Simulation summary

Formula; Space group; System; Method; Result; measured
Al2C2HfZr3; P-3m1; -; PBEsol; "density 6.537 g/cm³; average nearest-neighbor distance 2.457 Å; cell length a 3.278 Å; lattice parameter c 28.95 Å; Hf-site bond length averaged over the 3 nearest neighbours 2.256 Å"; -
Cs2H2SSe; P-1; at 1.5 GPa; r2SCAN; "density 3.977 g/cm³; average nearest-neighbor distance 1.950 Å; d_min(S–first shell) 1.338 Å; maximum first-shell S–neighbour separation r_max 1.338 Å; (V − V0)/V0 -19.56 %"; -
Si2TaV; R-3m; -; r2SCAN; "density 7.648 g/cm³; average nearest-neighbor distance 2.472 Å; cell length a 3.556 Å; lattice parameter c 17.13 Å; V-site bond length averaged over the 6 nearest neighbours 2.441 Å"; -
Bi4Zr5; P63/mcm; -; r2SCAN; "density 9.963 g/cm³; average nearest-neighbor distance 2.994 Å; cell length a 9.040 Å; lattice parameter c 6.085 Å; average distance from the Bi site to the atoms in its nearest-neighbour shell 3.118 Å"; -
Sc2Rh4ZnAl; R-3m; -; r2SCAN; "density 8.342 g/cm³; average nearest-neighbor distance 2.653 Å; cell length a 4.372 Å; lattice parameter c 21.43 Å; Al-site bond length averaged over the 8 nearest neighbours 2.657 Å"; -
H2Mg3Pb; Cmcm; -; r2SCAN; "density 4.873 g/cm³; average nearest-neighbor distance 2.154 Å; cell length a 8.029 Å; b 10.27 Å; lattice parameter c 4.664 Å; average distance from the Mg site to the atoms in its nearest-neighbour shell 1.998 Å"; -
FeHg5Zr6; Immm; -; PBEsol; "density 11.12 g/cm³; average nearest-neighbor distance 2.804 Å; cell length a 4.830 Å; b 7.011 Å; lattice parameter c 14.16 Å; Hg-site bond length averaged over the 14 nearest neighbours 3.186 Å"; -
CdGePSb; I212121; -; r2SCAN; "density 5.242 g/cm³; average nearest-neighbor distance 2.502 Å; cell length a 5.962 Å; b 6.162 Å; lattice parameter c 11.65 Å; Sb-site bond length averaged over the 4 nearest neighbours 2.700 Å"; -
Co3Pd2; P4/mmm; -; r2SCAN; "density 10.21 g/cm³; average nearest-neighbor distance 2.577 Å; cell length a 2.629 Å; lattice parameter c 18.33 Å; Pd-site bond length averaged over the 12 nearest neighbours 2.644 Å"; -
In2LaMgNi2; P-3m1; -; r2SCAN; "density 6.827 g/cm³; average nearest-neighbor distance 2.769 Å; cell length a 4.473 Å; lattice parameter c 7.164 Å; In-site bond length averaged over the 4 nearest neighbours 2.624 Å"; -
Cr4W5; I4/mmm; -; r2SCAN; "density 14.86 g/cm³; average nearest-neighbor distance 2.595 Å; cell length a 9.098 Å; lattice parameter c 3.043 Å; W-site bond length averaged over the 14 nearest neighbours 2.813 Å"; -
Se8WZr3; R-3m; -; rVV10; "density 5.986 g/cm³; average nearest-neighbor distance 2.655 Å; cell length a 7.404 Å; lattice parameter c 19.09 Å; W-site bond length averaged over the 6 nearest neighbours 2.619 Å"; -
Ca3PbSe4; I4/mmm; -; HSE06; "density 4.911 g/cm³; average nearest-neighbor distance 2.986 Å; cell length a 6.018 Å; lattice parameter c 24.02 Å"; -
Li (metallic lithium); I4/mmm; -; PBEsol; "density 0.570 g/cm³; average nearest-neighbor distance 2.996 Å; cell length a 2.996 Å; lattice parameter c 4.502 Å; Li-site bond length averaged over the 12 nearest neighbours 3.059 Å"; Li (Im-3m): density = 0.53 g/cm³
As5Ga6InP2; Imm2; -; r2SCAN; "density 5.040 g/cm³; average nearest-neighbor distance 2.442 Å; cell length a 4.004 Å; b 4.011 Å; lattice parameter c 39.79 Å; P-site bond length averaged over the 4 nearest neighbours 2.431 Å"; -
Rh4PdSi2; R-3m; -; r2SCAN; "density 9.641 g/cm³; average nearest-neighbor distance 2.439 Å; cell length a 4.027 Å; lattice parameter c 21.12 Å; Pd-site bond length averaged over the 8 nearest neighbours 2.643 Å"; -
BaHf2O6Sr; I-42m; -; PBEsol; "density 8.020 g/cm³; average nearest-neighbor distance 2.205 Å; cell length a 5.804 Å; lattice parameter c 8.334 Å; Hf-site bond length averaged over the 6 nearest neighbours 2.083 Å"; -
Ag7Ge; Fm-3m; +1% biaxial strain in the (001) plane; r2SCAN; "density 9.868 g/cm³; average nearest-neighbor distance 2.898 Å; d_min(Ge–first shell) 2.898 Å; maximum first-shell Ge–neighbour separation r_max 2.933 Å; lattice strain Δd/d0 of the (001) planes -1.448 %"; -
As2Ga2NbTi; P4mm; -; r2SCAN; "density 7.028 g/cm³; average nearest-neighbor distance 2.604 Å; cell length a 3.580 Å; lattice parameter c 7.930 Å; Ga-site bond length averaged over the 8 nearest neighbours 2.679 Å"; -
SiY2Zn; P4/mmm; -; PBEsol; "density 5.341 g/cm³; average nearest-neighbor distance 3.016 Å; cell length a 4.842 Å; lattice parameter c 3.597 Å; Y-site bond length averaged over the 14 nearest neighbours 3.216 Å"; -
CdHg2O4Zn; Cmmm; -; r2SCAN; "density 10.03 g/cm³; average nearest-neighbor distance 2.195 Å; cell length a 6.715 Å; b 9.389 Å; lattice parameter c 3.378 Å; Hg-site bond length averaged over the 6 nearest neighbours 2.391 Å"; -
HfInS2; R-3m; -; r2SCAN; "density 6.056 g/cm³; average nearest-neighbor distance 2.649 Å; cell length a 3.553 Å; lattice parameter c 26.89 Å; S-site bond length averaged over the 3 nearest neighbours 2.534 Å"; -
PdSe; P63mc; -; r2SCAN+rVV10; "density 7.171 g/cm³; average nearest-neighbor distance 2.435 Å; cell length a 3.681 Å; lattice parameter c 7.315 Å; minimum pair distance r_min around Pd sites 2.435 Å"; PdSe (P42/m): density = 7.8 g/cm³
As2Cs2OSc2; I4/mmm; -; r2SCAN+rVV10; "density 4.715 g/cm³; average nearest-neighbor distance 2.733 Å; cell length a 4.381 Å; lattice parameter c 19.14 Å; Cs-site bond length averaged over the 14 nearest neighbours 3.897 Å"; -
GeP4SnTe8; C2/m; -; r2SCAN+rVV10; "density 5.896 g/cm³; average nearest-neighbor distance 2.798 Å; cell length a 26.75 Å; b 4.029 Å; lattice parameter c 7.012 Å; conventional-cell β 95.22 degrees"; -
CdCuGaHgTe4; I-4; -; r2SCAN; "density 6.367 g/cm³; average nearest-neighbor distance 2.666 Å; cell length a 6.256 Å; lattice parameter c 12.75 Å; Te-site bond length averaged over the 4 nearest neighbours 2.730 Å"; -
Ge5Mg3P6Sn; Cm; -; r2SCAN; "density 4.243 g/cm³; average nearest-neighbor distance 2.517 Å; cell length a 6.477 Å; b 11.21 Å; lattice parameter c 8.271 Å; conventional-cell β 105.1 degrees"; -
BaCaSeTe; P21/m; Pm order with 50% unlike pairs; HSE06; "density 4.647 g/cm³; average nearest-neighbor distance 3.150 Å"; -
Pb3Po4Sr; Pm-3m; -; HSE06; "density 8.550 g/cm³; average nearest-neighbor distance 3.348 Å; cell length a 6.695 Å; Pb-site bond length averaged over the 6 nearest neighbours 3.348 Å"; -
Mg2O7SrTi2; Cm; Cm order with 50% unlike pairs; HSE06; "density 4.215 g/cm³; average nearest-neighbor distance 1.952 Å; cell length a 5.781 Å; b 16.22 Å; lattice parameter c 5.782 Å; conventional-cell β 90.31 degrees"; -
C9H7N3OTe; P-1; -; HSE06+D3; "density 2.098 g/cm³; average nearest-neighbor distance 1.194 Å; cell length a 6.629 Å; b 8.941 Å; lattice parameter c 9.092 Å; Te-site bond length averaged over the 2 nearest neighbours 2.104 Å"; -
AsIn3Sb2; Cm; -; PBEsol; "density 7.346 g/cm³; average nearest-neighbor distance 2.872 Å; cell length a 6.455 Å; b 5.730 Å; lattice parameter c 8.344 Å; conventional-cell β 103.8 degrees"; -